Task: estimate the HSE06 result for CuBr₃ in P3₁21, #152.
Answer: calculated min. direct gap 0.56 eV

Task: estimate the HSE06 result for Bi₂NbO₅Cl in P4mm, #99.
Answer: calculated min. direct gap 3.64 eV

Task: estimate the r2SCAN+U result for Li₃Mn₄O₈ in R3̄m, #166.
Answer: calculated min. direct gap 0.53 eV

Q: What does HSEsol give for Rb₂AuSb in Cmcm, #63?
A: The calculated min. direct gap is 1.57 eV, the calculated band-gap energy (incl. SOC) is 1.50 eV, the mass density is 5.55 g/cm³ and the energy above the lowest-energy combination of other phases is -40 meV/atom.

Experimentally, WO3 (P21/c) has a smallest direct gap of 3.5 eV (direct optical gap, photoelectrochemical).
Q: What does HSE06 give for WO₃ (tungstia) in Pnma, #62?
A: The calculated min. direct gap is 3.57 eV.

Task: estimate the HSEsol result for CsCdSb in P-6m2.
Answer: calculated min. direct gap 0.77 eV, mass density 5.18 g/cm³ and energy above the lowest-energy combination of other phases 19 meV/atom

Q: What does r2SCANh give for LiPbGaF₆ in P312, #149?
A: The calculated min. direct gap is 6.59 eV, the calculated band-gap energy (incl. SOC) is 5.68 eV, the mass density is 5.46 g/cm³ and the energy above the lowest-energy combination of other phases is -1 meV/atom.

Q: What does r2SCAN+rVV10 give for Li4TlBr5 in I4/m?
A: The calculated min. direct gap is 3.49 eV.

Q: What does r2SCAN+U give for MnAlCl₅ in C2/c, #15?
A: The calculated min. direct gap is 4.59 eV.

Task: estimate the r2SCAN+U result for KNiO₂ in C2/c, #15.
Answer: calculated min. direct gap 2.08 eV

Q: What does HSE06 give for NaBaBi in P-62m?
A: The calculated min. direct gap is 0.84 eV and the calculated band-gap energy (incl. SOC) is 0.39 eV.

Task: estimate the HSE06 result for ZnGaSbTe in Pmn2₁, #31.
Answer: calculated min. direct gap 1.49 eV

Q: What does PBE0 give for KIF₄ (potassium tetrafluoroiodate(III)) in C2/m, #12?
A: The calculated min. direct gap is 4.94 eV, the mass density is 3.15 g/cm³ and the energy above the lowest-energy combination of other phases is 24 meV/atom.

Experimentally, BiTeI (P-3m1) has a band gap of 0.38 eV.
Q: What does HSE06 give for BiTeI (bismuth tellurium iodide) in R3m, #160?
A: The calculated min. direct gap is 1.76 eV.

Q: What does r2SCAN give for RbCuCl₃ (rubidium copper trichloride) in Pbcn, #60?
A: The calculated min. direct gap is 1.11 eV.

Q: What does HSE06 give for RbTbCdTe₃ in Cmcm, #63 (remark: 4f levels left out)?
A: The calculated min. direct gap is 2.25 eV.

In the lab, LaLuO3 (perovskite, Pnma) shows an optical gap of 5.6 eV.
Task: estimate the r2SCANh result for LaLuO₃ (lanthanum lutetium oxide) in R3̄, #148.
Answer: calculated min. direct gap 5.60 eV and mass density 7.77 g/cm³

Q: What does HSE06 give for WB2PS3 in P-3m1?
A: The calculated min. direct gap is 1.78 eV.

Q: What does HSE06 give for InThF₇ in C2, #5?
A: The calculated min. direct gap is 7.08 eV and the mass density is 5.91 g/cm³.

Task: estimate the r2SCAN+rVV10 result for KBeH₃ in P2₁2₁2₁, #19.
Answer: calculated min. direct gap 4.83 eV

Task: estimate the HSE06 result for Rb₂NaSbCl₆ in Fm3̄m, #225.
Answer: calculated min. direct gap 4.09 eV

Q: What does r2SCANh give for LiCu2PS4 in Pmn21?
A: The calculated min. direct gap is 2.69 eV, the mass density is 3.40 g/cm³ and the energy above the lowest-energy combination of other phases is -7 meV/atom.

Task: estimate the HSE06 result for Na₂PdS₂ in Cmc2₁, #36.
Answer: calculated min. direct gap 2.62 eV, mass density 3.58 g/cm³ and energy above the lowest-energy combination of other phases -38 meV/atom

Task: estimate the HSE06 result for K₂Sr₈O₉ in R3̄m, #166.
Answer: calculated min. direct gap 1.35 eV